DFT results

Q: What does MACE-MPA-0 (machine-learned potential) give for orthorhombic MoWGe4 [Cmmm, orthorhombic] (at 12 GPa)?
A: The volume is 14.6 Å³/atom.

Q: What does BEEF-vdW give for tetragonal Ti2PtNiCu2Al2 [P-4m2, tetragonal]?
A: The volume is 14.0 Å³/atom.